a shorted capacitor of wurtzite Al0.67Sc0.33N (0001) between Ti-ended TiN(111) electrodes (8 cation planes thick, ordered alloy with zigzag chains of the rarer cation, rock-salt TiN strained to fit the film, abrupt single-domain model, with W in place of the metal of the electrode's first plane at its top interface, polarized toward the top interface) was studied in LDA on r²SCAN+rVV10 geometries (remark: not checked against measurements; the electrode is strained by up to 5.6%; an electrode reconstructed), where its ΔSBH_n (top interface, relative to unmodified) equals -0.31 eV.